crystal  symmetry  functional  real permittivity ε′ at 633 nm  imaginary part of the dielectric function at 633 nm
Pd7InP2  I4/mmm  r2SCAN  -7.3  21
monoclinic B4Ba2Pt5  C2/m  r2SCAN  2.4  15
tetragonal Ni2B (dinickel boride)  I4/mcm  r2SCAN  1.6  21
monoclinic HfNa2SnTe4  P2/m  r2SCAN+rVV10  5.0  6.1
W3Si4  I4/mmm  r2SCAN  14  25
tetragonal PdZr5  P4/mmm  r2SCAN  -7.7  22
orthorhombic PtYZn  Pnma  r2SCAN  -3.0  13
orthorhombic InMg6Zn2  Immm  r2SCAN  -31  19
monoclinic Mg2MnN4Nb  P2/m  r2SCAN  8.5  4.1
RhPd2Ga8  C2/m  r2SCAN  -7.2  23
tetragonal Ge6Ir4La  I-42m  r2SCAN  16  11
orthorhombic Au3Cu3Pt2  Immm  r2SCAN  -11  17
tetragonal GdGe2Pd2  I4/mmm  r2SCAN  -3.9  9.4
Ag5Al3  Fmm2  r2SCAN  -19  17
cubic AlFe2Ge  Pm-3m  r2SCAN  1.1  21
orthorhombic Ga4NiPtSc2  Amm2  r2SCAN  0.23  21
Ir2Si  Pnma  r2SCAN  6.8  25
PdGa2Al8  C2/m  r2SCAN  -37  31
CaLaPt8Ga2  P6/mmm  r2SCAN  -6.9  21
orthorhombic BaCu3  Pmmn  r2SCAN  -9.2  11
Ca2RhIn3  P63/mmc  r2SCAN  -6.0  21
tetragonal GeRu2Y3  P4/mmm  r2SCAN  -4.3  17
hexagonal Al3Ge2PtZr3  P-62m  r2SCAN  4.2  26
Ca2PtGa3  P63/mmc  r2SCAN  -2.9  23